With PBEsol, we obtain for Ca₂RbCl₅ (Immm, no. 71) an elastic-constant Debye temperature TD of 250.0 K.

With AK13, we obtain for Rb₆OTe₂ (P-3m1, no. 164) (remark: doubtful) an electron effective mass of 0.45 m₀.

Calculations on Cs2RbAsF6 (Fm-3m) (+0.8% uniaxial strain along [110]) with PET-MAD-S 1.6 (machine-learned potential) yield a strain energy Es of 0.105 meV atom⁻¹ and a uniaxial stress σ (positive in tension) of 0.213 GPa.

Calculations on Ga₂Li₂SeTe₃ (C2, no. 5) with PET-OMat-S (machine-learned potential) yield a K0 of 29 GPa.